Calculated properties

Q: What does r2SCAN give for BiTi3 (space group Pm-3n, cubic)?
A: The spontaneous magnetization is 0.41 T and the electron spin polarisation at εF is 2 %.

Q: What does HSE06 give for NiZnMgF6 (space group P-31c, trigonal)?
A: The calculated bandgap is 6.52 eV.

Q: What does r2SCAN give for Sc2RhAu (space group P4/mmm)?
A: The product of resistivity and electron mean free path along the least favourable axis is 12.4 ×10⁻¹⁶ Ω m².

Q: What does r2SCAN+rVV10 shifted to the HSE06 gap give for GdLaH2Cl4 (space group P-6m2, hexagonal)?
A: The static refractive index n(0) is 1.88, the electronic dielectric constant is 3.55, the refractive index at a wavelength of 589 nm is 1.92, the static electronic birefringence is 0.115, the birefringence (λ = 589 nm) is 0.125 and the Abbe no. is 40.

Q: What does r2SCAN give for Zn8Fe (space group Immm, orthorhombic)?
A: The net spin moment is 0.27 μ_B/atom.

Task: estimate the r2SCAN result for Sn2In6Sr (space group P4/mmm, tetragonal).
Answer: atomic volume 28.8 Å^3/atom

Task: estimate the r2SCAN result for Au2Y3La2 (space group C2/m, monoclinic).
Answer: 5d orbital population per Au atom (occupied states) 9.5 and centroid of the occupied Au 5d PDOS (EF = 0) -5.15 eV

Q: What does r2SCAN give for Ho3CeNa4S8 (space group R-3m, rhombohedral)?
A: The conduction-band effective mass is 0.68 m0.

Task: estimate the r2SCAN result for K2SnF4 (space group Fdd2).
Answer: hole mass along the b-axis 0.60 m0, mh* (∥ a) 1.0 m0 and c-axis hole effective mass 3.1 m0

Task: estimate the r2SCAN+rVV10 result for CsPHS3 (space group Cm, monoclinic).
Answer: hole mass along the b-axis 0.87 m0, mh* (∥ a) 0.98 m0 and effective hole mass along the ab-plane normal 45 m0

Task: estimate the r2SCAN+rVV10 result for PbInI2Cl (space group Cmcm).
Answer: Vzz at the Pb nucleus 18.4 ×10²¹ V/m², asymmetry parameter of the electric field gradient at Pb 0.09, Vzz at the In nucleus -1.76 ×10²¹ V/m², asymmetry parameter of the electric field gradient at In 0.41, In NQCC (absolute value) 32.9 MHz and max. NQR freq. (In) 5.40 MHz

Task: estimate the r2SCAN result for Sn(AsO4)(OH) (space group P-1).
Answer: Vzz at the H nucleus 3.55 ×10²¹ V/m², asymmetry parameter of the electric field gradient at H 0.14, H NQCC (absolute value) 0.245 MHz, max. NQR freq. (H) 0.193 MHz, Vzz at the As nucleus 3.72 ×10²¹ V/m² and asymmetry parameter of the electric field gradient at As 0.15

Q: What does r2SCAN+rVV10 shifted to the HSE06 gap give for NpNa2SbTe4 (space group P2/m, monoclinic)?
A: The refractive index at 589 nm normal to the ab plane is 3.28, the na(589 nm) is 3.88 and the index of refraction for b-polarized light (589 nm) is 4.13.

Task: estimate the r2SCAN shifted to the HSE06 gap result for gadolinium aluminate perovskite (space group Pnma, orthorhombic).
Answer: na(589 nm) 1.95, index of refraction for b-polarized light (589 nm) 1.93 and refractive index along the c axis at 589 nm 1.96

Q: What does r2SCAN give for RuCrV4 (space group Cmmm, orthorhombic)?
A: The partial DOS of V 3d states at EF per eV and V atom is 0.42, the partial DOS of Cr 3d states at EF per eV and Cr atom is 0.31 and the partial DOS of Ru 4d states at EF per eV and Ru atom is 0.13.

Q: What does r2SCAN give for Ba2Pd4SbAs3 (space group P-4m2)?
A: The atomic volume is 22.0 Å^3/atom.